Computed values

Task: estimate the r2SCAN result for PaRu3 [Pm-3m].
Answer: heat of formation -0.4 eV atom⁻¹

Task: estimate the r2SCAN result for MgNi2Sb [Fm-3m, cubic].
Answer: heat of formation -0.2 eV atom⁻¹

Task: estimate the r2SCAN result for BaAg8S5 [P21/m, monoclinic].
Answer: heat of formation -0.5 eV atom⁻¹

Q: What does r2SCAN+U give for Rb3MoF6 [P21/c, monoclinic]?
A: The heat of formation is -3.0 eV atom⁻¹.

Q: What does r2SCAN give for Sr2MgAu2 [C2/m, monoclinic]?
A: The heat of formation is -0.7 eV atom⁻¹.

Task: estimate the r2SCAN result for ZrTi2C3 [P-3m1, trigonal].
Answer: heat of formation -0.9 eV atom⁻¹

Task: estimate the r2SCAN+rVV10 result for La4YSe7 [Cm, monoclinic].
Answer: heat of formation -2.3 eV atom⁻¹

Task: estimate the r2SCAN+rVV10 result for C10H10Cl2N2O2 [P21, monoclinic].
Answer: heat of formation -0.2 eV atom⁻¹

Task: estimate the r2SCAN+rVV10 result for BaYSe2 [R-3m, rhombohedral].
Answer: heat of formation -2.2 eV atom⁻¹

Task: estimate the r2SCAN+rVV10 result for ordered Sn0.8Ge0.2Se [I4, tetragonal].
Answer: heat of formation -0.4 eV atom⁻¹

Task: estimate the r2SCAN+rVV10 result for Pa6NCl15 [Im-3m, cubic].
Answer: heat of formation -2.1 eV atom⁻¹

Task: estimate the r2SCAN result for Ba3CaLa2Cu6O13 [Cm, monoclinic].
Answer: heat of formation -2.1 eV atom⁻¹

Q: What does r2SCAN+rVV10 give for C12H21NO3S [P21, monoclinic]?
A: The heat of formation is -0.2 eV atom⁻¹.

Task: estimate the r2SCAN result for La3AcH8 [Pm-3m, cubic].
Answer: heat of formation -0.7 eV atom⁻¹

Task: estimate the r2SCAN+U result for Ba2Cu2Cm2Ti2O11 [P4/mmm, tetragonal].
Answer: heat of formation -2.9 eV atom⁻¹

Q: What does r2SCAN give for Sc4NiZn2Ga [R-3m]?
A: The heat of formation is -0.5 eV atom⁻¹.